{"compound": "gallium arsenide", "system": "nearest-neighbor Vac_{As}–Si_{Ga} pair, Q = +1, S = 1/2, point group ~Cs", "method": "r2SCAN on HSE06 geometries", "remark": "this charge is never the stable one", "net spin on all the As atoms [electrons]": 0.33, "net spin on all the Ga atoms [electrons]": 0.24, "net spin on all the Si atoms [electrons]": 0.43}